crystal, system, functional, remark, "overall activation energy for the domain wall to cross the defect, easier direction [eV]", "overall activation energy for the domain wall to cross the defect, harder direction [eV]"
Al-doped 180° (010) domain wall (Al on the Hf site) in the polar orthorhombic Pca2_1 phase of Hf₀.₅Zr₀.₅O₂, "with the tetragonal pattern kept and the polar layers in register, cations ordered in planes that alternate along c, charge -1, defect at (0, 0, 0) of the non-polar parent's cell, one defect per 53 Å² of wall, wall moving with oxygen staying in its cation tetrahedron", PBEsol on r2SCAN+rVV10 geometries, "not checked against measurements; the wall slides freely from some places; uncorrected for its images' field, which can attract the wall", 0.458, 0.458
Y-doped 180° (110) domain wall (Y on the Hf site) in the polar orthorhombic Pca2_1 phase of HfO₂, "with the tetragonal pattern reversed and the polar layers in register, charge -1, defect at (0, 0, 0) of the non-polar parent's cell, one defect per 73 Å² of wall, wall moving with oxygen crossing the cation plane", LDA on r2SCAN+rVV10 geometries, "not checked against measurements; depends on the cell's width; uncorrected for its images' field, which can attract the wall", 0.316, 0.359
Al-doped 180° (010) domain wall (Al on the Hf site) in the polar orthorhombic Pca2_1 phase of HfO₂, "with the tetragonal pattern kept and the polar layers in register, charge -1, defect at (0, 0, 0) of the non-polar parent's cell, one defect per 53 Å² of wall, wall moving with oxygen staying in its cation tetrahedron", HSE06 on r2SCAN+rVV10 geometries, "not checked against measurements; the wall slides freely from some places; uncorrected for its images' field, which can attract the wall", 0.572, 0.573